Calculated properties

Compound	Symmetry	Case	Functional	Remark	Result	experiment
(110)-oriented full-Heusler TiFe₂Si surface	-	4.0-Å-thick slab	r2SCAN+rVV10	doubtful	electron work function 4.1 eV	-
(112̄0)-oriented CsTiO₆I surface	P312	7.8-Å-thick slab	r2SCAN+D3(BJ)	-	theoretical Eg^dir 2.474 eV	-
Pd₅Cu₂Sb	Fmmm	substitutional zinc on the copper site, 1 out of 8	HSE06	-	energy of substitution -1.2 eV	-
IrNiCuAl	F4̄3m	-	r2SCAN	-	ΔEf -0.4 eV atom⁻¹	-
SiC	P3m1	Na substituting for Si (site 3 of 5), 1 in 35	PBEsol	-	net μ_spin per cell 3 Bohr magnetons; highest spin magnetic moment among all atomic sites 0.344 Bohr magnetons	-
(112̄0)-oriented ordered In₁.₅Al₀.₅O₃ surface	P6̄m2	6.8-Å-thick slab	vdW-DF3-opt2	doubtful: it includes the strain energy of another functional's geometry	surface formation energy 1.1 J m⁻²	-
ordered Sn₀.₅Ge₀.₅Se	-	neutral tin monovacancy (site 2 of 2) in a sheet, 32-atom supercell, elemental reference states	r2SCAN	doubtful: it includes the strain energy of another functional's geometry	defect formation enthalpy ΔHf 1.3 eV	-
Co₄Ni₄Cu₅Ru	Pm	-	r2SCAN	doubtful	ΔEf 0.1 eV atom⁻¹	-
NaAlP₂Se₆	C2	sheet, 2-layer	HSE06+D3	-	E_vac − E_CBM 3.7 eV	-
GaAl₂N₂As	P3m1	neutral nitrogen-on-arsenic antisite (site 2 of 2), 48-atom supercell, elemental reference states	LDA	doubtful: it includes the strain energy of another functional's geometry	defect formation enthalpy ΔHf -1.9 eV	-
CdSe	Pmmn	S substituting for Se (site 1 of 2), 1 in 12	r2SCANh	-	theoretical widest DOS gap near the Fermi level EF 1.684 eV; theoretical occupied-unoccupied gap 1.684 eV	undoped CdSe (wurtzite, P63mc): band gap 1.73 eV (at Γ)
teepleite (Na₂H₄BO₄Cl)	-	-	r2SCAN	-	theoretical electronic band gap 5.6 eV	-
Ga₄Al₃P₃Sb₄	R3m	-	HSE06	-	ΔEf -0.3 eV atom⁻¹	-
(001)-oriented Ti₈Zn surface	I4/mmm	5.9-Å-thick slab	BEEF-vdW	-	average DOS within approximately ±0.2 eV of the Fermi level 1.568 states/eV per atom	-
ordered ZrS₁.₂₅Se₀.₂₅Te₀.₅	Pm	sheet, 2-layer	r2SCAN+SOC	doubtful	E_vac − E_VBM 5.3 eV	-
(110)-oriented Fe₅Co₄ surface	I4/mmm	11.9-Å-thick slab	PBEsol	-	net magnetic moment μ 2.2 μB per atom	-
ADP (H₆PNO₄)	I4̄2d	substitutional antimony on the phosphorus site, 1 out of 4	rSCAN	doubtful: it includes the strain energy of another functional's geometry	energy of substitution 5.1 eV	-
Ni₂AuGa	P4/mmm	neutral gold-on-nickel antisite, 32-atom supercell, elemental reference states	r2SCAN	-	defect formation enthalpy ΔHf 0.5 eV	-
AgCu2SbTe4	I-42m	As substituting for Te, 1 in 20	GAM	-	energy of substitution 0.7 eV	-
HfZrCN	I-4m2	-	OFR2	doubtful: it includes the strain energy of another functional's geometry	ΔEf -1.6 eV atom⁻¹	-
(110)-oriented TiNbVIr surface	F4̄3m	6.5-Å-thick slab	HSE06	-	electron work function 4.5 eV	-
Cs2BaSn2S4	C2/m	(010) surface, 4.1 Å film	r2SCAN	-	E_vac − E_VBM 4.1 eV	-
Fe₂Co	P3̄m1	-	r2SCAN	-	V/N 11 Å³/atom	-
FrNaH2	P4/nmm	(100) surface, 9.0 Å film	HSE06	-	theoretical electronic band gap 3.4 eV	-
In7GaSe5S3	Pm	sheet, 1 layer	BEEF-vdW	doubtful	E_vac − E_CBM 4.6 eV	-
BeHgS₂	P4̄m2	substitutional gallium on the beryllium site, 1 out of 8	r2SCAN+SOC	doubtful: it includes the strain energy of another functional's geometry	energy of substitution 1.8 eV	-
TiHfCN	P4/mmm	neutral titanium monovacancy, supercell of 32 atoms	r2SCAN	-	average outward movement of the atoms coordinating the defect site 0.120 angstrom; maximum host-atom displacement Δr_max 0.153 angstrom	-
Pd₃In	Pm3̄m	-	rev-vdW-DF2	-	average DOS within approximately ±0.4 eV of the Fermi level 0.768 states/eV per atom	-
(100)-oriented TlHBr₂ surface	I4/mcm	14.7-Å-thick slab	HISS	-	E_vac − E_CBM 3.0 eV	-
Zn5CdB2P2O14	P1	-	HSE06	doubtful: it includes the strain energy of another functional's geometry	enthalpy of mixing ΔH_mix from the Cm end members Zn₃BPO₇ and Cd₃BPO₇ 0.942 meV per atom	-
(100)-oriented Cs₂CdAsH surface	P2₁/m	14.5-Å-thick slab	optB88-vdW	doubtful: it includes the strain energy of another functional's geometry	surface formation energy 0.2 J m⁻²	-
Al₄Zr₂C₅	R3̄m	substitutional fluorine on the carbon site (next to 3 Al and 3 Zr), 1 out of 20	HSE06	-	energy of substitution -2.9 eV	-